* monoclinic TiV2NbO8 (space group Pm), F-for-O substitution (F_O) (site 4 of 8), 1 in every 16 substituted: HISS total magnetic moment per cell 6.998 Bohr magnetons, max. atomic spin moment ms 1.472 Bohr magnetons
* monoclinic GaAl7N4P4 (space group Cm), neutral P vacancy (VP) (site 4 of 4), 48-atom simulation cell: r2SCAN meta-GGA total magnetic moment per cell 0.968 Bohr magnetons, max. atomic spin moment ms 0.127 Bohr magnetons
* perovskite CsCaH3 (space group Pm-3m), neutral Ca vacancy, 40-atom cell: rVV10 total magnetic moment per cell 2 Bohr magnetons, max. atomic spin moment ms 0.115 Bohr magnetons
* monoclinic FrRbCu2Te2 (space group Cm), Mn-for-Cu substitution (MnCu) (site 1 of 2), 1 in every 12 substituted: r2SCAN meta-GGA total magnetic moment per cell 4 Bohr magnetons, max. atomic spin moment ms 3.808 Bohr magnetons
* hexagonal yttrium indate (YInO3) (space group P63cm), Dy-for-Y substitution (DyY) (site 2 of 2), 1 in every 6 substituted: PBEsol+SOC total magnetic moment per cell 4.912 Bohr magnetons, max. atomic spin moment ms 4.757 Bohr magnetons, largest absolute orbital contribution to an atom's magnetic moment 2.756 Bohr magnetons
* tetradymite-type Sb2SeTe2, Fe-for-Sb substitution (FeSb), 1 in every 14 substituted: rVV10 total magnetic moment per cell 4.983 Bohr magnetons, max. atomic spin moment ms 3.449 Bohr magnetons
* monoclinic Y3RuI3 (space group P21/m), Ta-for-Y substitution (TaY) (12-fold site), 1 in every 12 substituted: r2SCAN meta-GGA (remark: doubtful: the moment doesn't fit the electron count, so bands are partly filled on this k-mesh) total magnetic moment per cell 1.112 Bohr magnetons, max. atomic spin moment ms 0.773 Bohr magnetons
* triclinic Y3MnAlPS6 (space group P1), pair in the close arrangement: DFT (PBEsol) (remark: not the ground state) total magnetic moment per cell 4 Bohr magnetons, max. atomic spin moment ms 1.900 Bohr magnetons
* Lu2Si2O7 (space group C2/m), Mn substituting for Lu, 1 in 6: Hartree-Fock total magnetic moment per cell 4 Bohr magnetons, max. atomic spin moment ms 3.723 Bohr magnetons
* triclinic CsSnFBr2 (space group P-1), neutral Br self-interstitial (Br_i), 30-atom simulation cell: r2SCAN meta-GGA total magnetic moment per cell 1 Bohr magnetons, max. atomic spin moment ms 0.149 Bohr magnetons
* rhombohedral LiSc2NbO6 (space group R3), neutral Nb vacancy (VNb), 40-atom simulation cell: DFT-LDA total magnetic moment per cell 5 Bohr magnetons, max. atomic spin moment ms 0.665 Bohr magnetons
* magnesium monoxide (MgO), Ga-for-Mg substitution (GaMg), 6.25% Ga-doped: vdW-DF-cx (remark: doubtful: the moment doesn't fit the electron count, so bands are partly filled on this k-mesh) total magnetic moment per cell 0.594 Bohr magnetons, max. atomic spin moment ms 0.208 Bohr magnetons